Calculated properties

At the DFT (r2SCAN) level, an O atom (neighbours Ga at 1.83 Å (which has 4 O), Ga at 1.92 Å (4 O), In at 2.12 Å (5 O); 3.94 Å from the defect) at an O vacancy (charge +2; the missing O was bonded to 1 In and 2 Ga; nearest metals Ga at 1.7 Å, Ga at 1.8 Å, In at 2.1 Å, Ga at 3.0 Å and Ga at 3.2 Å) in amorphous In-Ga oxide (In:Ga = 1:1) (remark: not checked against measurements; a learned potential made the glass; without the cell's charged background, about 0.2 eV higher per unit of positive charge; with the core hole its sign may differ) shows a ΔEB(O 1s, initial state) with respect to the pristine-film O average of 0.33 eV and an initial-state O 1s core-level shift (CLS) from the same atom's binding energy in the pristine structure of 0.46 eV.